{"formula": "OH-terminated amorphous SiO2 (4.1 OH nm⁻²)", "case": "reaction O-H* + HfCp2Me2 → O-Hf(C5H5)2Me* + CH4 (HfCp2Me2 = bis(cyclopentadienyl)dimethylhafnium) at a full inhibitor layer of butylphosphonic acid (bound by BuPO3H2 + OH* → PC4H10O3* + H2O; 3.4 per nm²), 1.45 nm² cell", "xc": "r2SCAN+rVV10", "remark": "not checked against measurements; from a constrained structure, not a true saddle; one patch of a glass that a learned potential made; the slab has a lower form", "transition-state energy relative to the separated reactants [eV]": 2.73, "reaction barrier from the adsorbed state [eV]": 3.57, "change in transition-state energy on inhibition, inhibited minus uninhibited, most favourable site on each surface [eV]": 3.47}